Computed values

compound  symmetry  case  theory  remark  ΔHf [eV atom⁻¹]  measured
TaTe4  P4/mcc  -  PBEsol  doubtful: it includes the strain energy of another functional's geometry  -0.25  -
WMoN2  P63/mmc  -  PW91  doubtful: it includes the strain energy of another functional's geometry  -0.58  -
MoNbO4  P-421m  -  PBE  -  -2.18  -
Mg3TeO6  R-3  -  rSCAN  doubtful: it includes the strain energy of another functional's geometry  -2.42  -
GaAl5P6  Pmm2  -  PBE  -  -0.59  -
GdYBr6  C2  sheet, 1 layer  PBE+D3(BJ)  -  -2.07  -
NbS2  P63/mmc  -  LDA  doubtful: it includes the strain energy of another functional's geometry  -1.25  NbS2 (phase not stated): formation enthalpy -356 kJ/mol (298.15 K)
Ba3Al3SiGe2  R32  -  PBEsol  doubtful: it includes the strain energy of another functional's geometry  -0.53  -